Calculated properties

chalcopyrite CuBSe2, +1% biaxial strain in the (100) plane
functional: PET-OMat-S (machine-learned potential)
energy difference ΔE with respect to the unstrained lattice: 1.407 meV atom⁻¹
direction-averaged in-plane stress σip (positive for tension): 1.302 GPa